Calculated properties

PBE+U run on ScCu2GaO4 [P-3m1] (remark: doubtful) finished: reciprocal of the direction-averaged inverse hole effective mass = 3.152 m_e
DFT-PBE run on LiCuBr2, two-dimensional structure, uniaxial ΔL/L0 = -0.5% along the in-plane direction orthogonal to a shortest lattice vector finished: elastic strain energy = 0.074 meV/atom, σ2D (uniaxial, tensile positive) = -0.080 N/m